Calculated properties

* Ga on Hf's site near the interface of amorphous HfO2 on amorphous In3GaZn2O8, 0.1 Å into the amorphous In3GaZn2O8 from interface 1, at a site bonded to 6 O: TASK (remark: one site in one model; shallow levels aren't counted) stable charge state at the a-In₃GaZn₂O₈ VBM 1 e, stable charge state at the CBM of amorphous In₃GaZn₂O₈ -1 e